Simulation summary

## Bi4TeSO12 (space group C222)
r²SCAN+D3(BJ)-ATM results
electron effective mass: 0.64 m_e